DFT results

HSE06 gives ZrTe$_2$ [#227] (cell parameters taken from TiTe$_2$) (remark: without LO-TO splitting) a highest optical phonon frequency at Γ of 235 1/cm.

PET-OMat-S+D3(BJ) (machine-learned potential) predicts that SrCa$_2$Sb$_2$ [#164] (remark: without LO-TO splitting) has a highest optical phonon frequency at Γ of 193 1/cm.

r2SCAN gives YGaH$_6$ [#166] (under biaxial strain of -1% in the (0001) plane) (remark: without LO-TO splitting) a highest optical phonon frequency at Γ of 1644 1/cm.

r2SCAN predicts that HfZr$_2$Al [#123] (remark: without LO-TO splitting) has a highest optical phonon frequency at Γ of 251 1/cm.

PBEsol gives orthorhombic SnS [#62] (under biaxial strain of +1.2% in the (010) plane) (remark: doubtful: it relaxed to a cell whose proportions differ from the given one's by over 8%; without LO-TO splitting) a highest optical phonon frequency at Γ of 272 1/cm.

PBEsol gives Nb$_2$AlN [#194] (remark: without LO-TO splitting) a highest optical phonon frequency at Γ of 624 1/cm.

HSE06 gives BaHfBi$_2$ [#166] (under biaxial strain of -2% in the (0001) plane) (remark: without LO-TO splitting) a highest optical phonon frequency at Γ of 134 1/cm.

HSE06 predicts that GaAlAs$_2$ [#166] (remark: without LO-TO splitting) has a highest optical phonon frequency at Γ of 223 1/cm.